Calculated properties

| crystal | symmetry | case | theory | volume [Å³ per atom] |
|---|---|---|---|---|
| Sc6GaN7 | I4/mmm | - | DFT-r2SCAN | 11.1 |
| KNa2PO3S | Cm | -1.5% biaxial strain in the (001) plane | DFT-PBEsol | 16.1 |